Calculated properties

Crystal	Space group	System	Functional	Remark	Result
aqueous conversion of [Zr(C4H3O6)(OH)2(H2O)2]⁻ (distorted pentagonal bipyramidal, singlet, ligand bound by 1 alcohol O, 1 alcohol OH and 1 carboxyl O, protonated at coordinated alcohol O) to [Zr(C4H4O6)(OH)3(H2O)2]⁻ (octahedral, singlet, ligand bound by 1 carboxyl O, protonated at alcohol O ×2)	-	balanced by liquid water; ligand, in any protonation state: L-tartrate	LC-ωPBE-D3(BJ)/SMD//B3LYP-D4 with no outer waters	not checked against measurements	standard ΔG at 25 °C 4.7 kJ mol⁻¹
clean MgO(100)	-	etch step CF4(g) → CF3 (on 1 Mg and 1 O) + F (on 1 Mg), with the surface's Mg-O parted (CF4 breaking its C-F bond), supercell cross-section 1.41 nm²	r2SCAN+rVV10	-	μ_⊥(products adsorbed) − μ_⊥(initial surface) per cell, positive toward the vacuum -0.83 e Å
Si(100)-(2×1), with one H on each dimer atom	-	etch step (*Ge)(*Si)(*SiH)SiF + HF(g) + H2O(g) → (*Ge)(*Si)SiF2 + *SiH2 + H2O(g) (HF breaking the Si-Si dimer bond, with H2O as the proton's relay; Ge in place of one of the site's Si neighbours), 1.18 nm² cell	transition-state theory on ωB97M-V//r2SCAN+rVV10	r2SCAN+rVV10 missed its lab check on barriers	lg(k/s⁻¹) at 25 °C, reactant already adsorbed -7.4; lg(k/s⁻¹) at 600 °C, reactant already adsorbed 5.4
hydroxylated m-HfO2(-111) slab carrying 2.3 terminal OH and 2.3 bridging OH groups per square nanometre	-	reaction O-H* + ZrBr4 → O-ZrBr3* + HBr (first ligand exchange), slab area 1.31 nm² per cell	transition-state theory on rev-vdW-DF2//r2SCAN+rVV10	r2SCAN+rVV10 missed its lab check on barriers; a barrierless path may exist; a higher saddle may lie on the way; a lower path may exist; other bonds change too; the products lie above the transition state	lg(k/s⁻¹) for passage over the barrier from the adsorbed state at 100 °C -1.7; lg(k/s⁻¹) for passage over the barrier from the adsorbed state at 200 °C 1.5; lg(k/s⁻¹) for passage over the barrier from the adsorbed state at 300 °C 3.6; lg(k/s⁻¹) for passage over the barrier from the adsorbed state at 400 °C 5.1
rearranged hydroxylated hexagonal La2O3(0001) surface with OH groups, after substitution of Br for 2.5 OH per nm²	-	reaction OH(surface) + 1/2 Br2(g) → Br(surface) + 1/2 O2(g) + 1/2 H2(g), 1.20 nm^2 surface supercell	RPBE//r2SCAN+rVV10	not checked against measurements; a rebuilt layer, which a real surface needn't reach	mean energy of reaction for building up this coverage from zero 0.77 eV
tetragonal NbAl3 (niobium trialuminide)	I4/mmm	chlorine interstitial (Cl_i), p(HCl) = p(H2) = 1 bar, assuming no compound formation	PBEsol on rescaled r2SCAN geometries	not checked against measurements	common logarithm of the equilibrium Cl-to-host atom ratio in solid solution at 100 °C -81.0; common logarithm of the equilibrium Cl-to-host atom ratio in solid solution at 400 °C -46.9; common logarithm of the equilibrium Cl-to-host atom ratio in solid solution at 800 °C -31.0
single Si atom on a freestanding h-BN monolayer with one B vacancy	-	-	r2SCAN+rVV10	r2SCAN+rVV10 missed the one such barrier measured	transition-state energy for permeation relative to the free atom -9.61 eV; energy at the transition state for passing through, with respect to adsorption on the pristine sheet -8.86 eV
gaseous As(OMe)3	-	name: trimethoxyarsine	binary-encounter-Bethe (BEB) theory on Hartree-Fock orbitals with an ωB97M-V threshold	this method missed its lab check	maximum total electron ionization cross section σ_max 15.6 Å²
pristine C54 TiSi2(001)	-	C atom (bonded to 2 H and O, and to Si of the surface) of intact adsorbed HCHO, 0.64 nm⁻² coverage	RPBE ΔSCF on r2SCAN+rVV10 geometries	not checked against measurements; the thin slab distorts; the surface is metastable, as it has a lower form	C 1s CLS (reference: C bonded to 2 H and O in HCHO gas, WF of the adsorbate-free surface added) -5.24 eV
amorphous phase of In-Ga-Zn-O with 5:1:3 cation stoichiometry	-	In atom (bonded to 5 O; 3.67 Å from the defect) at an O vacancy (charge +2; the missing O was bonded to 2 In and 1 Ga; nearest metals In at 1.4 Å, In at 2.5 Å, Zn at 2.9 Å, Ga at 3.0 Å and Zn at 3.3 Å)	r2SCAN	not checked against measurements; a learned potential made the glass; includes a lasting rearrangement of the glass; without the cell's charged background, about 0.2 eV higher per unit of positive charge; with the core hole its sign may differ	initial-state In 1s core-level binding energy shift relative to the In average in the defect-free film 0.11 eV; initial-state ΔBE(In 1s) vs. the same atom without the defect -0.14 eV
Mo3Al	Pm-3n	Sb migration by the vacancy mechanism, starting from Sb on Mo's site and a vacancy of Mo, whose lowest pair has Sb moved to Al's site	r2SCAN	not checked against measurements; the host rearranges differently round the pair and the lone vacancy	solute–vacancy binding energy (positive = attractive) 1.78 eV
alpha-Al2O3	R-3c	interstitial Ta, net spin 0 μB at charge +3 and 1 μB at charge +2, in a metastable form at charge +2	r2SCAN	one charge is never the lowest (negative U); it has rearranged away from the named sites; such energies were too low in their lab check	vertical luminescence energy for conduction-band electron capture, initial defect charge +3 1.36 eV; vertical absorption energy for exciting an electron from the defect at charge +2 to the conduction band 3.67 eV; classical (Franck-Condon) emission energy for radiative hole capture at charge +2 3.48 eV; E_abs for hole photoemission to the valence band from q = +3 (vertical) 5.79 eV
Al(N(CH3)2)2F* → Al(N(CH3)2)F* + N(CH3)2* on the Al/Ru-terminated RuAl(110) surface	-	-	rev-vdW-DF2	this method puts whole depositions too far uphill	reaction energy for separately adsorbed reactants and products 0.36 eV
reaction SiHF3* → SiHF2* + F* on Si-terminated ZrSi2(021) (axes c < a < b)	-	-	harmonic transition-state theory on optB88-vdW//rev-vdW-DF2	the same calculation in rev-vdW-DF2 missed its lab check on barriers; DFT didn't follow the whole path	decadic logarithm of the forward rate coefficient in s⁻¹ at 200 °C 6.4; decadic logarithm of the forward rate coefficient in s⁻¹ at 300 °C 7.2; decadic logarithm of the forward rate coefficient in s⁻¹ at 400 °C 7.8; base-10 logarithm of the per-site reverse rate constant in s⁻¹ at 300 °C and unit coverages 2.7; log₁₀ of the surface reaction probability per collision from the gas phase at 300 °C -5.8
amorphous ternary oxide containing indium and gallium in a mole ratio of 1 to 5	-	O atom (bonded to 1 In and 2 Ga; 2.83 Å from the defect) at interstitial H (charge +1; as a hydroxyl; nearest metals Ga at 2.2 Å, Ga at 2.5 Å, In at 2.6 Å, Ga at 2.8 Å and Ga at 3.0 Å)	LAK on r2SCAN geometries	such values missed their lab check; a learned potential made the glass	¹⁷O quadrupole coupling C_Q (eQV_zz/h) 5.04 MHz
amorphous phase of In-Ga-Zn-O with 2:1:2 cation stoichiometry	-	O atom (bonded to 3 In and 1 Ga; 3.70 Å from the defect) at an O vacancy holding one H (charge +1; as H on metal; the missing O was bonded to 2 In and 1 Ga; nearest metals In at 2.0 Å, Ga at 2.0 Å, In at 2.1 Å, Ga at 3.2 Å and Zn at 3.6 Å)	r2SCAN	such values missed their lab check; a learned potential made the glass; includes a lasting rearrangement of the glass	¹⁷O quadrupole coupling C_Q (eQV_zz/h) 1.97 MHz; η_Q 0.55